DFT results

reaction Al(iPr-amd)(CH3)2* → Al(iPr-amd)(CH3)* + CH3* on Cu(111), iPr-amd: N,N'-diisopropylacetamidinate; optB88-vdW//rev-vdW-DF2 (remark: this method puts whole depositions too far uphill); reaction energy (each species adsorbed separately) 0.07 eV